Calculated properties

1. TiMo3(010) slab [Cmmm, No. 65], 11.2 Å slab: HSEsol (remark: doubtful: it includes the strain energy of another functional's geometry) surface energy σ 3.07 J/m2
2. In2S2Se(001) slab [C2/c, No. 15], 8.9 Å slab: r²SCAN ionization energy 6.72 eV